Simulation summary

At the PBEsol on HSE06 geometries level, a Mg–F defect pair ($\mathrm{Mg_{Al}}$–$\mathrm{F_{O}}$) in alpha-aluminium oxide (charge +1, spin 1/2, about C1 symmetry, nucleus: F with 2 Al at 1.88 to 2.06 Å and 1 Mg at 1.93 Å, part of the defect, 4.11 Å from the atom with the most spin) (remark: HSE06, which gave the structure, may spread the hole too far; in a test radical the isotropic part was over 25% off the all-electron value) shows an isotropic ¹⁹F hyperfine coupling a of -0.85 MHz and an axial ¹⁹F hyperfine coupling b (A∥ = a + 2b) of 0.77 MHz.
According to DD-PBE0 on HSE06 geometries, a P–F defect pair ($\mathrm{P_{Si}}$–$\mathrm{F_{O}}$) in zircon-type hafnium orthosilicate (charge -1, spin 1/2, about C1 symmetry, nucleus: F with 2 Hf at 2.06 to 2.21 Å and 1 O at 2.36 Å, part of the defect, 2.65 Å from the atom with the most spin) (remark: this charge is never the stable one) has an isotropic ¹⁹F hyperfine coupling a of 185 MHz, an axial ¹⁹F hyperfine coupling b (A∥ = a + 2b) of 18.7 MHz and a net spin on the atom (in its Voronoi cell) of 0.030 electrons.